Compound & System & Method & q$_{IAO}$(Mg) [e] & Malonate group charge from IAO analysis [e] & Mean IAO partial charge on the H₂O ligands [e] & IAO partial charge of the most positively charged hydrogen atom [e] \\
\hline
monocation [Mg(C$_{3}$H$_{3}$O$_{4}$)(H$_{2}$O)$_{4}$]⁺ in water solution & octahedral, singlet, ligand bound by 2 carboxyl O, protonated at carboxyl O; ligand, in any protonation state: malonate & ωB97M-V/SMD//B3LYP-D4 with no outer waters & 1.65 & -0.87 & 0.05 & 0.438 \\